Compound; Space group; System; Functional; Remark; Principal ¹¹B hyperfine value (smallest in size) [MHz]; Principal ¹¹B hyperfine value (middle in size) [MHz]; Principal ¹¹B hyperfine value (largest in size) [MHz]; Core-polarization part of the isotropic ¹¹B hyperfine coupling [MHz]
alpha-quartz silica; -; B(Si)–P(Si) pair, charge -1, spin 1/2, about C1 symmetry, nucleus: B with 4 O at 1.46 to 1.49 Å, part of the defect, 2.83 Å from the atom with the most spin; HSE06; "this charge is never the stable one; in a test radical the isotropic part was over 25% off the all-electron value"; -2.37; -5.79; -6.94; 0.26
boron nitride; #216; C(B), charge 0, spin 1/2, about C3v symmetry, nucleus: B with 4 N at 1.49 to 1.58 Å, 2.82 Å from the atom with the most spin, mean of 3 alike; HSE06; "this charge is never the stable one; in a test radical the isotropic part was over 25% off the all-electron value"; -4.14; -6.89; -8.52; 0.14
4H-SiC; P63mc; B on C's site next to B on Si's site, 4H polytype, charge -1, spin 1/2, on the hexagonal site of Si and the quasi-cubic site of C, about Cs symmetry, nucleus: B with 3 Si at 1.93 to 1.94 Å and 1 B at 2.05 Å, part of the defect and with the most spin; HSE06; in a test radical the isotropic part was over 25% off the all-electron value; 26.4; 26.5; 102; -30.6
β-silicon nitride; -; B(Si)–B(Si) pair, charge -1, spin 1/2, about Cs symmetry, nucleus: B with 4 N at 1.56 to 1.73 Å, part of the defect, 1.73 Å from the atom with the most spin; HSE06; in a test radical the isotropic part was over 25% off the all-electron value; -13.1; -18.2; -19.1; 1.85